Simulation summary

Tc₂AlSi₂ (I4/mmm, #139) was studied in isotropic Eliashberg theory in r²SCAN, where its superconducting temperature by isotropic Eliashberg theory in r2SCAN equals 6.8 K.
Within r2SCAN, LaIrAsO (P4/nmm, #129) is found to have a density of 9.62 g/cm³, an energy above competing phases of -84 meV/atom and a states at Fermi level of 0.28 per eV per atom.
Within r2SCAN, TaTc₆Ga (P6̄m2, #187) is found to have a magnetic moment of 0.00 μB/atom.
Li₂Ca(O₂)₂ (Pnnm, #58) was studied in r2SCAN, where its static dielectric constant equals 8.5.